Computed values

compound, symmetry, system, method, result
W5Se6Te4, P-3m1, -, rVV10, DOS within ~0.4 eV of E_F 0.471 states/eV per atom
Pt-Rh-Co compound PtRhCo8, P4/m, +1% isotropic strain within the (001) plane, r2SCAN meta-GGA, DOS within ~0.2 eV of E_F 0.869 states/eV per atom; spin polarization near E_F -64.66 %; maximum local spin moment 1.993 Bohr magnetons; direction-averaged in-plane stress σ_ip (positive for tension) 1.611 GPa